Calculated properties

Task: estimate the RPBE//rev-vdW-DF2 result for the reaction Ru(Cp)* → Ru(cyclo[CCHCHCHCH])* + H* on Ru(0001) precovered with 3.9 N per nm² (1.02 nm² cell) (remark: the layer rearranges into a higher form than its reference, and a lower one may exist; the search may have missed a lower arrangement of the layer).
Answer: activation barrier relative to the adsorbed reactant 1.48 eV and reverse activation energy relative to the separately adsorbed products 0.44 eV

Task: estimate the RPBE//rev-vdW-DF2 result for the reaction Mo(CH2CHCH2)Cp(CO)2* → Mo(CH2CHCH2)Cp(CO)* + CO* on Mo(110) precovered with 2.9 CH2CHCH2 per nm² (supercell area of 1.75 nm²) (remark: the layer rearranges into a higher form than its reference, and a lower one may exist; an adsorbed state may be short-lived; the search may have missed a lower arrangement of the layer; only an estimate, as no saddle converged; the reactant is unbound in this method, so this means little).
Answer: activation barrier relative to the adsorbed reactant 0.49 eV